Computed values

TiZrSr2O6 (I4/m), uniaxially strained by -2.25% along [110] by DFT-r2SCAN -> c 8.164 Å, mass density 5.330 g/cm3, mean NN distance 2.096 Å, shortest bond length from Ti to its first coordination sphere 1.926 Å, longest center-to-vertex distance in the Ti coordination polyhedron 1.987 Å, strain averaged over the two transverse directions 0.474 %